Computed values

Sr2BiSbO2S3 (P-1, No. 2), P-1 ordered phase, 60% dissimilar pairs by MACE-MPA-0 (machine-learned potential) => atomic volume 23.1 Å^3/atom